{"formula": "Ta₆FeIn", "sg": "Pm3̄, #200", "xc": "DFT-r2SCAN", "volume per atom [A^3/atom]": 18}
{"formula": "Ti4Nb4Mo3", "sg": "C2/m", "xc": "DFT-r2SCAN", "R(450 nm) [%]": 54, "R(550 nm) [%]": 56, "R(633 nm) [%]": 60, "R(650 nm) [%]": 61}